Formula; Functional; Remark; Thermochemical reaction threshold ΔE(0 K) [eV]
dissociative electron ionisation of an isolated CoCl2(AsH3) molecule into CoCl2⁺, neutral AsH3 and 2 outgoing electrons; PBE0-D3(BJ)//ωB97X-D3(BJ); not checked against measurements; 10.99
the gas-phase dissociative electron attachment e⁻ + FeOBr2 → FeOBr⁻ + Br; B2GP-PLYP-D3(BJ)//ωB97X-D3(BJ); "not checked against measurements; spin-contaminated"; -1.71